DFT results

AlI adsorbed on Al-terminated D023-ZrAl₃(110)
functional: optB88-vdW//rev-vdW-DF2
remark: the same calculation in rev-vdW-DF2 missed its lab check on binding energies
ΔG_ads (harmonic approximation, 200 °C, 10 Pa): -0.71 eV
ΔG_ads (harmonic approximation, 300 °C, 10 Pa): -0.47 eV
ΔG_ads (harmonic approximation, 400 °C, 10 Pa): -0.23 eV

Cu(P(CH3)3)(acac) adsorbed on Al/Cu-terminated η2-CuAl(001) (axes b < c < a), acac: acetylacetonate
functional: rev-vdW-DF2
remark: this method missed its lab check on binding energies
ΔG_ads (harmonic approximation, 200 °C, 10 Pa): -1.81 eV
ΔG_ads (harmonic approximation, 300 °C, 10 Pa): -1.51 eV
ΔG_ads (harmonic approximation, 400 °C, 10 Pa): -1.22 eV

Ti(CH3)2Cp2 adsorbed on Si/Ti-terminated Ti5Si3(0001)
functional: rev-vdW-DF2
remark: this method missed its lab check on binding energies; the program warned about an electronic state
ΔG_ads (harmonic approximation, 200 °C, 10 Pa): -0.45 eV
ΔG_ads (harmonic approximation, 300 °C, 10 Pa): -0.17 eV
ΔG_ads (harmonic approximation, 400 °C, 10 Pa): 0.12 eV

AlH(N(CH₃)₂)2* on Al-terminated Ni₂Al₃(101̄1)
functional: optB88-vdW//rev-vdW-DF2
remark: the same calculation in rev-vdW-DF2 missed its lab check on binding energies
ΔG_ads (harmonic approximation, 200 °C, 10 Pa): -1.73 eV
ΔG_ads (harmonic approximation, 300 °C, 10 Pa): -1.41 eV
ΔG_ads (harmonic approximation, 400 °C, 10 Pa): -1.10 eV

CH₂CCH₂ adsorbed on the Al-terminated NiAl(100) surface
functional: rev-vdW-DF2
remark: this method missed its lab check on binding energies
ΔG_ads (harmonic approximation, 200 °C, 10 Pa): -1.49 eV
ΔG_ads (harmonic approximation, 300 °C, 10 Pa): -1.22 eV
ΔG_ads (harmonic approximation, 400 °C, 10 Pa): -0.95 eV

AlH(CH₃)F* on Al/Ru-terminated RuAl(110)
functional: r2SCAN+rVV10//rev-vdW-DF2
remark: the same calculation in rev-vdW-DF2 missed its lab check on binding energies; some starts fell apart, so it may be short-lived; the slab's lower magnetic state isn't used
ΔG_ads (harmonic approximation, 200 °C, 10 Pa): -1.81 eV
ΔG_ads (harmonic approximation, 300 °C, 10 Pa): -1.54 eV
ΔG_ads (harmonic approximation, 400 °C, 10 Pa): -1.28 eV

Cu(Me-amd) adsorbed on Al/Cu-terminated θ-CuAl2(101), Me-amd: N,N'-dimethylacetamidinate
functional: RPBE//rev-vdW-DF2
remark: the same calculation in rev-vdW-DF2 missed its lab check on binding energies
ΔG_ads (harmonic approximation, 200 °C, 10 Pa): -1.84 eV
ΔG_ads (harmonic approximation, 300 °C, 10 Pa): -1.54 eV
ΔG_ads (harmonic approximation, 400 °C, 10 Pa): -1.23 eV